When Cu2O (copper(I) oxide) in Cmcm, No. 63 is calculated with SevenNet-0 (machine-learned potential) (remark: doubtful: it relaxed to a cell whose proportions differ from the given one's by over 8%), the energy per atom referenced to the Pn-3m structure is 19.27 meV atom⁻¹.